Formula  Symmetry  System  Theory  Remark  Δγ per 1% of sites (dilute random solution estimate) [mJ/m²]
hexagonal Hf  P63/mmc  V substituting for Hf at the I2 intrinsic stacking fault on (0001)  r²SCAN  this method missed its lab check  -7.2